According to DFT-PBEsol, an orthorhombic InGa$_2$P$_3$(010) slab in #44 (11.8 Å thick layer) has a mean nearest-neighbour (NN) spacing of 2.368 angstrom, a slab thickness between the outermost nuclei of 10.51 angstrom and a minimum interatomic distance of 2.325 angstrom.
At the DFT-PBEsol level, orthorhombic AgCu$_2$Sn in #63 shows an a-axis length of 5.833 angstrom, a lattice constant b of 9.574 angstrom and a lattice constant c of 4.390 angstrom.
At the DFT-PBE level, an orthorhombic MgZn$_2$O$_3$(010) slab in #44 (9.7 Å thick layer) shows an ionization potential of 6.16 eV.
At the DFT-PBEsol level, orthorhombic LiAg$_2$Br$_3$ in #65 shows an enthalpy of formation of -0.80 eV/atom.